First-principles data

Q: What does r2SCAN give for InAlP2:Zn (P-4m2, [Zn] = 6.8×10²⁰ cm⁻³, 6.25% of Al sites) (ordered alloy, periodic array of neutral dopants, at the undoped r2SCAN lattice) (remark: not checked against measurements)?
A: The SOC-induced change in E_VBM − EF (undoped host, rigid-band approximation, same hole concentration) is 0.025 eV.

Task: estimate the HSE06-D3(BJ) on r2SCAN+rVV10 geometries result for a bilayer of ZrSSe (Se-Zr-S from the bottom) on GaSe in AbbA AbC stacking (sites lettered from the bottom, anions in capitals, strained to a common lattice) (remark: not checked against measurements).
Answer: potential step (top vacuum minus bottom vacuum) -35.4 mV

Q: What does r2SCAN+rVV10 give for a Mn adatom on Ir(100)?
A: The d(ad–Ir), shortest, most stable site is 2.60 Å, the Δz from the clean surface's topmost atom, at the most stable binding site is 1.77 Å, the Bader charge at the most stable site is 0.86 e and the abs(μ_spin) on the adatom (Hirshfeld, lowest site) is 4.41 μ_B.

Task: estimate the r2SCAN result for vanadium at the Zr position in m-zirconia (net spin 0 μB at charge +1 and 1 μB at charge 0) (remark: such values missed their lab check).
Answer: lattice relaxation energy in charge state +1, starting from the relaxed structure of charge state 0 0.89 eV, Huang–Rhys factor S for relaxation in charge state +1 from the geometry of charge state 0 24, effective vibrational energy ħΩ of the charge +1 state along the +1/0 configuration coordinate 30 meV, lattice relaxation energy in charge state 0, starting from the relaxed structure of charge state +1 1.08 eV, Huang–Rhys factor S for relaxation in charge state 0 from the geometry of charge state +1 32 and effective vibrational energy ħΩ of the charge 0 state along the +1/0 configuration coordinate 28 meV

Task: estimate the rev-vdW-DF2 result for Ir in place of one Ru atom 0.3 Å below the Ru(10-11) surface (remark: this method missed its lab check on pure metals).
Answer: substitution energy E_sub (Ir on the Ru site, elemental solid reference states) -0.40 eV and segregation energy relative to the equivalent site 4.4 Å below the surface (negative if this site is favored) -0.17 eV

Q: What does r2SCAN on HSE06 geometries give for the (O_As–Si_Ga) defect complex in gallium arsenide (GaAs) (charge +1, spin 1/2, about C1 symmetry, nucleus: Si with 1 O at 1.62 Å and 3 As at 2.38 to 2.48 Å, part of the defect, 3.96 Å from the atom with the most spin) (remark: this charge is never the stable one; rough, as it's sensitive to the k-mesh; the isotropic part lacks core polarization)?
A: The isotropic HFCC of ²⁹Si is -1.65 MHz and the ²⁹Si anisotropic hyperfine parameter b (with A∥ = a + 2b) is -1.77 MHz.

Q: What does ωB97M-V/SMD//B3LYP-D4 give for the GeF3-SiH3 + H2O2 reaction in water (Ge–Si bond oxidation, cluster model of SiGe) (3 further explicit waters, etchant at 1 mol/L, multistep oxidation) (remark: this method missed its lab check; the change with temperature is unreliable; ωB97M-V's barriers for Ge and SiGe are far above those from measured etch rates)?
A: The effective activation Gibbs energy at 80 °C (maximum rise above the lowest preceding minimum, reactants and off-path minima included) is 71.7 kJ/mol and the lg(k/s⁻¹) per bond from Eyring theory at 80 °C and c(etchant) = 1 mol/L is 2.3.

Task: estimate the dielectric-dependent r2SCAN hybrid on r2SCAN geometries result for interstitial C at the C core of the Lomer edge dislocation in SiC (space group F-43m) (Burgers vector 1/2⟨110⟩, line along ⟨110⟩, glide plane (001), core structure: 5/7 ring, one defect per 12.3 Å of line) (remark: the same calculation in r2SCAN missed its lab check in Si; may be much too strong, as the cell's other dislocations add to the shear; the crystal between the cell's cores is strongly sheared).
Answer: binding energy to the dislocation in charge state +1 (positive = attractive) 2.82 eV